Simulation summary

Calculations on an O atom (bonded to 2 Ga and 1 Zn; 3.20 Å from the defect) at an O vacancy (charge 0; the missing O was bonded to 2 Ga and 1 Zn; nearest metals Ga at 1.6 Å, Zn at 1.7 Å, Ga at 2.8 Å, Zn at 3.0 Å and Ga at 3.2 Å) in amorphous Ga-Zn-O with Ga:Zn = 1:1 with HSE06 on r2SCAN geometries (remark: such values missed their lab check; a learned potential made the glass) yield a ¹⁷O QCC (C_Q) of 5.65 MHz. Calculations on an O atom (bonded to 1 Ga and 3 Zn; 2.87 Å from the defect) at an O vacancy (charge 0; the missing O was bonded to 1 Ga and 3 Zn; nearest metals Ga at 1.4 Å, Zn at 1.7 Å, Zn at 2.0 Å, Zn at 2.3 Å and Zn at 3.4 Å) in amorphous Ga-Zn-O with Ga:Zn = 1:5 with r²SCAN (remark: such values missed their lab check; a learned potential made the glass) yield a ¹⁷O QCC (C_Q) of -2.15 MHz and an electric field gradient asymmetry parameter of 0.83. With HSE06 on r2SCAN geometries, we obtain for an O atom (bonded to 3 In; 3.04 Å from the defect) at an O vacancy holding one H (charge -1; as H on metal; the missing O was bonded to 3 In and 1 Zn; nearest metals In at 1.8 Å, In at 2.3 Å, Zn at 2.7 Å, In at 3.7 Å and In at 3.8 Å) in amorphous In-Zn-O with In:Zn = 2:1 (remark: such values missed their lab check; a learned potential made the glass; it may ionize in a larger cell; metals trap two of the electrons, and in HSE06 such forms are almost never as stable as charge +1) a ¹⁷O QCC (C_Q) of 4.63 MHz. With r²SCAN, we obtain for an O atom (bonded to 1 Ga and 3 Zn; 3.93 Å from the defect) at interstitial H (charge +1; as a hydroxyl; nearest metals Zn at 2.6 Å, Ga at 2.8 Å, In at 2.8 Å, In at 2.8 Å and Ga at 2.9 Å) in amorphous In-Ga-Zn oxide (In:Ga:Zn = 2:1:3) (remark: such values missed their lab check; a learned potential made the glass; includes a lasting rearrangement of the glass) a ¹⁷O QCC (C_Q) of 2.53 MHz and an electric field gradient asymmetry parameter of 0.19.